Simulation summary

- amorphous 3:2:1 indium-gallium-zinc oxide, O atom (bonded to 2 In and 1 Ga; to 3 In and 1 Ga without the defect; 3.40 Å from the defect) at an O vacancy with one H 6.8 Å away (charge +1; as H on metal; the missing O was bonded to 2 In, 1 Ga and 1 Zn; the metals nearest to the vacant site are Zn at 1.9 Å, In at 1.9 Å, Ga at 2.3 Å, In at 2.5 Å and In at 3.4 Å): r²SCAN (remark: such values missed their lab check; a learned potential made the glass; includes a lasting rearrangement of the glass) ¹⁷O NMR quadrupolar coupling parameter C_Q 4.78 MHz, quadrupolar asymmetry parameter ηQ 0.29